DFT results

interstitial O defect in the near-interface region of an amorphous HfO2/monolayer WSe2 stack, 0.2 Å into the monolayer WSe2 from interface 1, bonded to 1 Hf + 1 Se at charge 0, bonded to 3 Hf at charge -2; HSE06+D3(BJ) (remark: one site in one model; a metastable level; this method missed its lab check; includes rebonding); vertical -1→0 CTL above the VBM of 1L WSe2 0.24 eV; Franck-Condon relaxation energy in charge state 0 after the vertical transition from -1 0.91 eV; ΔQ between the relaxed geometries of charge states 0 and -1 7.0 amu^½ Å